Sn(NMe2)4 adsorbed on Si(100)-(2×1), with one OH and one H on each dimer, and every OH on the same side of the row, coverage 0.85 per nm², reacted: split into SnC6H19N3 (with H from the surface, on Si) and C2H6N (on Si), 1 Sn-N bond opened by ωB97M-V//r2SCAN+rVV10 (remark: not checked against measurements; other products may be lower) → reactive adsorption energy from the gas (negative if exothermic) -1.64 eV
Hf(NEtMe)4 adsorbed on α-quartz SiO2(0001) with 9.7 geminal silanols per nm², coverage 0.70 per nm², reacted: HfC12H33N4 (with H from the surface, on O), 1 C-H bond opened and 1 N-H bond formed by rev-vdW-DF2//r2SCAN+rVV10 (remark: the same calculation in r2SCAN+rVV10 missed its lab check; other products may be lower) → reactive adsorption energy from the gas (negative if exothermic) -1.72 eV
CF/β-Si3N4(0001) adsorption system with site densities of 6.0 per nm² for NH2 and 6.0 per nm² for NH, coverage 0.67 per nm², reacted: CH2NF (with NH2 from the surface, on Si) by HSE06-D3//r2SCAN+rVV10 (remark: not checked against measurements; other products may be lower) → reactive adsorption energy from the gas (negative if exothermic) -2.52 eV